{"compound": "NiCo₃F₈", "space_group": "P1", "method": "r2SCAN+U", "average Bader volume of Ni [Å^3]": 9.1, "average Bader volume of Co [Å^3]": 9.6, "average Bader volume of F [Å^3]": 14.5}